Compound & System & Functional & Remark & log10 of the site-normalized net reaction rate in s⁻¹ at 150 °C, with competing channels neglected & log10 of the site-normalized net reaction rate in s⁻¹ at 250 °C, with competing channels neglected & log10 of the site-normalized net reaction rate in s⁻¹ at 350 °C, with competing channels neglected & log10 of the site-normalized net reaction rate in s⁻¹ at 450 °C, with competing channels neglected \\
\hline
amorphous HfO$_{2}$ with 6.7 OH per square nanometre, following O-H* + MoO$_{2}$Br$_{2}$ → O-MoO$_{2}$Br* + HBr & reaction MoO2Br* + H2 → MoHO2* + HBr, A = 1.19 nm², P = 10 Pa & transition-state theory on HSE06-D3(BJ)//r2SCAN+rVV10 & not checked against measurements; one patch of a glass that a learned potential made & -11.3 & -8.6 & -6.8 & -5.6 \\